Computed values

polar orthorhombic ZrO2 doped with 6.25% Ce (cation-site basis), dopant-ordered by filling adjacent cation planes perpendicular to the Pca2_1 c axis in turn, no applied stress, Zr30Ce2O64 model cell, single-domain crystal, axis convention: 1 the longest axis, 3 parallel to P on the fluorite-referenced branch
functional: r2SCAN+rVV10
remark: not checked against measurements
stress-form piezoelectric constant (e33): -1.85 C/m2
stress-form piezoelectric constant (e31): -1.69 C/m2
stress-form piezoelectric constant (e32): -2.01 C/m2
stress-form piezoelectric constant (e15): -0.22 C/m2
stress-form piezoelectric constant (e24): 0.73 C/m2

the gas-phase ligand exchange CuCl + SiH2I2 → CuI + SiH2ClI
functional: CCSD(T)//ωB97X-D3(BJ)
remark: not checked against measurements; the saddle lies below the separated products; its basis overbinds saddles with such heavy atoms, so the barrier is probably too low
activation enthalpy ΔH‡ at 298 K for the singlet pathway from isolated reactants: -55.0 kJ/mol